Simulation summary

Tl6NbAsSe8 [#215], -2% biaxial strain in the (001) plane
functional: DFT (PBE)
CBM effective mass: 0.36 m_0

marcasite-type RuAs2 [#58], +3% biaxial strain in the (001) plane
functional: DFT (r2SCAN)
CBM effective mass: 0.67 m_0